First-principles data

When TiOs2Sn [Fm-3m] is calculated with PET-MAD-S 1.6 (machine-learned potential), the lowest optical phonon at the zone centre (negative if imaginary) is 181.7 cm⁻¹.
We ran PET-OMat-S (machine-learned potential) on Ag2Ni2AsP [P4mm] and found that its lowest optical phonon at the zone centre (negative if imaginary) is 47.90 cm⁻¹.
When ordered Si0.5Ge0.5 [Pmm2] is calculated with r2SCAN, the lowest optical phonon at the zone centre (negative if imaginary) is 101.8 cm⁻¹, the mean lattice thermal conductivity at 300 K is 63.60 W/(m K) and the mean lattice thermal conductivity at 300 K with a single isotope of each element is 74.22 W/(m K).
When ordered LiMg0.5Zn0.5As [P-4m2] is calculated with PBEsol, the lowest optical phonon at the zone centre (negative if imaginary) is 100.4 cm⁻¹.
When AgVF6 [C2/m] (+1% uniaxial strain along [010]) is calculated with PBEsol, the lowest optical phonon at the zone centre (negative if imaginary) is -33.86 cm⁻¹.
We ran r2SCAN on wurtzite boron phosphide [P6_3mc] (+2% uniaxial strain along [11-20]) and found that its lowest optical phonon at the zone centre (negative if imaginary) is 222.7 cm⁻¹, its mean lattice thermal conductivity at 300 K is 351.1 W/(m K), its lattice thermal conductivity across the c axis at 300 K is 367.3 W/(m K), its lattice thermal conductivity along the c axis at 300 K is 318.6 W/(m K) and its mean lattice thermal conductivity at 300 K with a single isotope of each element is 378.7 W/(m K). In the lab, unstrained BP (cubic, F-43m) shows a thermal conductivity of 500 W/(m K) (298 K). In the lab, unstrained BP (zincblende, F-43m) shows a thermal conductivity of 4.6 W/(cm K).
When ordered Ta0.5Nb0.5Pt [C2/m] (+1.6% biaxial strain in the (001) plane) is calculated with PBEsol, the lowest optical phonon at the zone centre (negative if imaginary) is 69.45 cm⁻¹.
When Mo2IrRh [P4/mmm] is calculated with HSE06, the lowest optical phonon at the zone centre (negative if imaginary) is 119.4 cm⁻¹.
When ScLiSTe [R-3m] is calculated with r2SCAN, the lowest optical phonon at the zone centre (negative if imaginary) is 64.31 cm⁻¹, the mean electronic relative permittivity is 7.514 and the long-wavelength refractive index (mean over directions) is 2.741.
When NaSnGaF6 [P3] is calculated with r2SCAN+rVV10, the lowest optical phonon at the zone centre (negative if imaginary) is 86.21 cm⁻¹.
When Na2GeClBr3 [Immm] is calculated with BEEF-vdW, the lowest optical phonon at the zone centre (negative if imaginary) is -175.6 cm⁻¹.
We ran PBEsol on Na2ZnSiS4 [I-4] and found that its lowest optical phonon at the zone centre (negative if imaginary) is 76.55 cm⁻¹, its mean electronic relative permittivity is 4.544, its long-wavelength refractive index (mean over directions) is 2.132 and its birefringence (extraordinary less ordinary index) is -0.011.